Calculated properties

Crystal; Space group; experiment; Method; ΔH_f [eV per atom]
monoclinic Bi₈Ge₃O₁₈; Cc, monoclinic; -; r²SCAN; -1.47
orthorhombic InS; Pnnm; formation enthalpy -138.1 kJ/mol (298.15 K); r2SCAN+rVV10; -0.71
ScZrInB3; P-3m1; -; r²SCAN; -0.81
ZnIn2SnN4; Pmn21; -; r2SCAN+rVV10; -0.14
tetragonal B₂Ir₂Zn; I4/mmm, tetragonal; -; r²SCAN; -0.35
rhombohedral GaNi₁₅Sb₂W₂; R-3m, rhombohedral; -; r²SCAN; -0.05
Sr7Cu16HgO24; Pmm2; -; r2SCAN+U; -1.46
monoclinic F₂Ge₄Se₇; C2, monoclinic; -; r2SCAN+rVV10; -0.73
orthorhombic Cr₅O₂₄Sc₄W; Cmm2, orthorhombic; -; r²SCAN; -2.42
cubic K₃O₁₂P₃Yb₂; Ia-3d, cubic; -; r²SCAN; -2.77
trigonal C₃Ga₂Hg₂Nb₆; P-3m1, trigonal; -; r2SCAN+rVV10; -0.52
rhombohedral As₃Hf₂KO₁₂; R-3c, rhombohedral; -; r²SCAN; -2.31